Calculated properties

r2SCAN+rVV10 run on Sr2Mg3Bi4 in Cmce finished: plasma frequency = 2.92 eV, rms Fermi velocity = 5.94 ×10⁵ m/s, resistivity times mean free path = 43.3 ×10⁻¹⁶ Ω m², lowest plasma frequency = 1.01 eV, highest plasma frequency = 4.70 eV, resistivity times mean free path along best axis = 19.6 ×10⁻¹⁶ Ω m²
DFT-r2SCAN run on ScAgAs2 in P4/nmm finished: plasma frequency = 4.70 eV, rms Fermi velocity = 7.91 ×10⁵ m/s, resistivity times mean free path = 21.6 ×10⁻¹⁶ Ω m², lowest plasma frequency = 1.77 eV, highest plasma frequency = 5.62 eV, resistivity times mean free path along best axis = 15.8 ×10⁻¹⁶ Ω m²
DFT-r2SCAN run on V2WRh5 in Pbam finished: plasma frequency = 4.44 eV, rms Fermi velocity = 4.07 ×10⁵ m/s, resistivity times mean free path = 11.0 ×10⁻¹⁶ Ω m², lowest plasma frequency = 3.80 eV, highest plasma frequency = 4.88 eV, resistivity times mean free path along best axis = 9.17 ×10⁻¹⁶ Ω m²
DFT-r2SCAN run on YPt2Si in Pnma, no. 62 finished: plasma frequency = 2.81 eV, rms Fermi velocity = 3.72 ×10⁵ m/s, resistivity times mean free path = 24.8 ×10⁻¹⁶ Ω m², lowest plasma frequency = 2.29 eV, highest plasma frequency = 3.07 eV, resistivity times mean free path along best axis = 21.1 ×10⁻¹⁶ Ω m²
DFT-r2SCAN run on CaCo2Si2N in I4/mmm, no. 139 finished: plasma frequency = 3.25 eV, rms Fermi velocity = 3.21 ×10⁵ m/s, resistivity times mean free path = 17.1 ×10⁻¹⁶ Ω m², lowest plasma frequency = 2.82 eV, highest plasma frequency = 3.44 eV, resistivity times mean free path along best axis = 14.5 ×10⁻¹⁶ Ω m²
DFT-r2SCAN run on Pd2Au3In in Fddd finished: plasma frequency = 6.96 eV, rms Fermi velocity = 10.4 ×10⁵ m/s, resistivity times mean free path = 10.8 ×10⁻¹⁶ Ω m², lowest plasma frequency = 6.18 eV, highest plasma frequency = 7.55 eV, resistivity times mean free path along best axis = 9.27 ×10⁻¹⁶ Ω m²
DFT-r2SCAN run on YCoRh2B in P4/mmm finished: plasma frequency = 2.96 eV, rms Fermi velocity = 3.83 ×10⁵ m/s, resistivity times mean free path = 24.1 ×10⁻¹⁶ Ω m², lowest plasma frequency = 2.70 eV, highest plasma frequency = 3.41 eV, resistivity times mean free path along best axis = 15.9 ×10⁻¹⁶ Ω m²
r2SCAN+rVV10 run on PdIrTe4 in P2/m, no. 10 finished: plasma frequency = 4.10 eV, rms Fermi velocity = 7.12 ×10⁵ m/s, resistivity times mean free path = 22.0 ×10⁻¹⁶ Ω m², lowest plasma frequency = 3.24 eV, highest plasma frequency = 4.73 eV, resistivity times mean free path along best axis = 16.5 ×10⁻¹⁶ Ω m²
DFT-r2SCAN run on PrIr3B2 in P6/mmm, no. 191 finished: plasma frequency = 4.15 eV, rms Fermi velocity = 4.80 ×10⁵ m/s, resistivity times mean free path = 15.2 ×10⁻¹⁶ Ω m², lowest plasma frequency = 3.57 eV, highest plasma frequency = 5.11 eV, resistivity times mean free path along best axis = 9.32 ×10⁻¹⁶ Ω m²
r2SCAN+rVV10 run on Sr2AgTe3 in Cmcm, no. 63 finished: plasma frequency = 1.84 eV, rms Fermi velocity = 2.59 ×10⁵ m/s, resistivity times mean free path = 39.5 ×10⁻¹⁶ Ω m², lowest plasma frequency = 1.34 eV, highest plasma frequency = 2.19 eV, resistivity times mean free path along best axis = 29.4 ×10⁻¹⁶ Ω m²
DFT-r2SCAN run on BiO2 in P42/mnm, no. 136 finished: plasma frequency = 3.65 eV, rms Fermi velocity = 4.72 ×10⁵ m/s, resistivity times mean free path = 17.9 ×10⁻¹⁶ Ω m², lowest plasma frequency = 3.61 eV, highest plasma frequency = 3.67 eV, resistivity times mean free path along best axis = 17.2 ×10⁻¹⁶ Ω m²
DFT-r2SCAN run on Y2Mg6Zr in P6/mmm, no. 191 finished: plasma frequency = 3.88 eV, rms Fermi velocity = 4.49 ×10⁵ m/s, resistivity times mean free path = 15.4 ×10⁻¹⁶ Ω m², lowest plasma frequency = 3.25 eV, highest plasma frequency = 4.91 eV, resistivity times mean free path along best axis = 9.29 ×10⁻¹⁶ Ω m²
DFT-r2SCAN run on La4Pd12P in I4mm, no. 107 finished: plasma frequency = 3.01 eV, rms Fermi velocity = 5.41 ×10⁵ m/s, resistivity times mean free path = 30.4 ×10⁻¹⁶ Ω m², lowest plasma frequency = 2.99 eV, highest plasma frequency = 3.02 eV, resistivity times mean free path along best axis = 30.1 ×10⁻¹⁶ Ω m²
DFT-r2SCAN run on Sr2Rh2Si in C2/c, no. 15 finished: plasma frequency = 2.56 eV, rms Fermi velocity = 3.26 ×10⁵ m/s, resistivity times mean free path = 27.2 ×10⁻¹⁶ Ω m², lowest plasma frequency = 1.55 eV, highest plasma frequency = 3.64 eV, resistivity times mean free path along best axis = 14.9 ×10⁻¹⁶ Ω m²
DFT-r2SCAN run on PdPt2Ga2 in R-3m, no. 166 finished: plasma frequency = 6.09 eV, rms Fermi velocity = 10.4 ×10⁵ m/s, resistivity times mean free path = 14.3 ×10⁻¹⁶ Ω m², lowest plasma frequency = 4.70 eV, highest plasma frequency = 6.68 eV, resistivity times mean free path along best axis = 12.1 ×10⁻¹⁶ Ω m²
DFT-r2SCAN run on CeIrGe in Pnma, no. 62 finished: plasma frequency = 2.42 eV, rms Fermi velocity = 1.89 ×10⁵ m/s, resistivity times mean free path = 20.9 ×10⁻¹⁶ Ω m², lowest plasma frequency = 2.20 eV, highest plasma frequency = 2.58 eV, resistivity times mean free path along best axis = 19.1 ×10⁻¹⁶ Ω m²
DFT-r2SCAN run on VMoRhPt in Pmmm, no. 47 finished: plasma frequency = 6.15 eV, rms Fermi velocity = 6.33 ×10⁵ m/s, resistivity times mean free path = 8.57 ×10⁻¹⁶ Ω m², lowest plasma frequency = 6.03 eV, highest plasma frequency = 6.28 eV, resistivity times mean free path along best axis = 8.41 ×10⁻¹⁶ Ω m²
DFT-r2SCAN run on CaMnIrP2 in I-4m2, no. 119 finished: plasma frequency = 2.38 eV, rms Fermi velocity = 3.41 ×10⁵ m/s, resistivity times mean free path = 32.8 ×10⁻¹⁶ Ω m², lowest plasma frequency = 2.09 eV, highest plasma frequency = 2.51 eV, resistivity times mean free path along best axis = 31.4 ×10⁻¹⁶ Ω m²
DFT-r2SCAN run on Ca2Rh4Sn3Sb in P-4m2 finished: plasma frequency = 3.61 eV, rms Fermi velocity = 4.72 ×10⁵ m/s, resistivity times mean free path = 19.2 ×10⁻¹⁶ Ω m², lowest plasma frequency = 2.65 eV, highest plasma frequency = 4.00 eV, resistivity times mean free path along best axis = 15.4 ×10⁻¹⁶ Ω m²
DFT-r2SCAN run on La6MgFe2 in Immm, no. 71 finished: plasma frequency = 1.83 eV, rms Fermi velocity = 2.13 ×10⁵ m/s, resistivity times mean free path = 34.2 ×10⁻¹⁶ Ω m², lowest plasma frequency = 1.62 eV, highest plasma frequency = 2.14 eV, resistivity times mean free path along best axis = 25.7 ×10⁻¹⁶ Ω m²
DFT-r2SCAN run on LaCu2Ga2 in I4/mmm finished: plasma frequency = 5.33 eV, rms Fermi velocity = 6.03 ×10⁵ m/s, resistivity times mean free path = 11.4 ×10⁻¹⁶ Ω m², lowest plasma frequency = 5.12 eV, highest plasma frequency = 5.73 eV, resistivity times mean free path along best axis = 10.4 ×10⁻¹⁶ Ω m²
DFT-r2SCAN run on Co7Ru in Fm-3m, no. 225 finished: plasma frequency = 5.58 eV, rms Fermi velocity = 4.60 ×10⁵ m/s, resistivity times mean free path = 8.74 ×10⁻¹⁶ Ω m², spin polarisation of current = 22 %
DFT-r2SCAN run on Zr2V2Ru in I4/mmm, no. 139 finished: plasma frequency = 1.88 eV, rms Fermi velocity = 1.94 ×10⁵ m/s, resistivity times mean free path = 30.5 ×10⁻¹⁶ Ω m², lowest plasma frequency = 1.82 eV, highest plasma frequency = 1.90 eV, resistivity times mean free path along best axis = 29.3 ×10⁻¹⁶ Ω m²
DFT-r2SCAN run on La2Pt4AgGa3 in P-4m2, no. 115 finished: plasma frequency = 3.96 eV, rms Fermi velocity = 5.65 ×10⁵ m/s, resistivity times mean free path = 18.5 ×10⁻¹⁶ Ω m², lowest plasma frequency = 3.57 eV, highest plasma frequency = 4.14 eV, resistivity times mean free path along best axis = 16.3 ×10⁻¹⁶ Ω m²
DFT-r2SCAN run on Sr8AgZn2 in Cm, no. 8 finished: plasma frequency = 1.59 eV, rms Fermi velocity = 2.27 ×10⁵ m/s, resistivity times mean free path = 48.1 ×10⁻¹⁶ Ω m², lowest plasma frequency = 1.35 eV, highest plasma frequency = 1.74 eV, resistivity times mean free path along best axis = 40.5 ×10⁻¹⁶ Ω m²
r2SCAN+rVV10 run on Ag4SbTe4 in C2/m, no. 12 finished: plasma frequency = 2.57 eV, rms Fermi velocity = 4.48 ×10⁵ m/s, resistivity times mean free path = 36.4 ×10⁻¹⁶ Ω m², lowest plasma frequency = 1.22 eV, highest plasma frequency = 3.28 eV, resistivity times mean free path along best axis = 23.3 ×10⁻¹⁶ Ω m²
DFT-r2SCAN run on ZrIn2 in Pnma, no. 62 finished: plasma frequency = 3.97 eV, rms Fermi velocity = 6.08 ×10⁵ m/s, resistivity times mean free path = 20.9 ×10⁻¹⁶ Ω m², lowest plasma frequency = 3.61 eV, highest plasma frequency = 4.34 eV, resistivity times mean free path along best axis = 15.3 ×10⁻¹⁶ Ω m²
DFT-r2SCAN run on NiZn5 in Amm2, no. 38 finished: plasma frequency = 7.16 eV, rms Fermi velocity = 9.11 ×10⁵ m/s, resistivity times mean free path = 9.37 ×10⁻¹⁶ Ω m², lowest plasma frequency = 6.47 eV, highest plasma frequency = 7.67 eV, resistivity times mean free path along best axis = 8.51 ×10⁻¹⁶ Ω m²
DFT-r2SCAN run on PdPtAu2Sn6 in P21/c, no. 14 finished: plasma frequency = 3.69 eV, rms Fermi velocity = 6.02 ×10⁵ m/s, resistivity times mean free path = 23.3 ×10⁻¹⁶ Ω m², lowest plasma frequency = 3.66 eV, highest plasma frequency = 3.72 eV, resistivity times mean free path along best axis = 22.3 ×10⁻¹⁶ Ω m²
DFT-r2SCAN run on HfTi2Rh in Immm, no. 71 finished: plasma frequency = 3.69 eV, rms Fermi velocity = 3.38 ×10⁵ m/s, resistivity times mean free path = 13.4 ×10⁻¹⁶ Ω m², lowest plasma frequency = 2.46 eV, highest plasma frequency = 4.67 eV, resistivity times mean free path along best axis = 8.48 ×10⁻¹⁶ Ω m²
DFT-r2SCAN run on Ti4Cr2C3As3 in C2/c, no. 15 finished: plasma frequency = 1.37 eV, rms Fermi velocity = 1.20 ×10⁵ m/s, resistivity times mean free path = 37.7 ×10⁻¹⁶ Ω m², lowest plasma frequency = 1.35 eV, highest plasma frequency = 1.39 eV, resistivity times mean free path along best axis = 37.0 ×10⁻¹⁶ Ω m²
DFT-r2SCAN run on SrNiAs in I41md finished: plasma frequency = 3.28 eV, rms Fermi velocity = 3.89 ×10⁵ m/s, resistivity times mean free path = 18.1 ×10⁻¹⁶ Ω m², lowest plasma frequency = 3.14 eV, highest plasma frequency = 3.36 eV, resistivity times mean free path along best axis = 16.5 ×10⁻¹⁶ Ω m²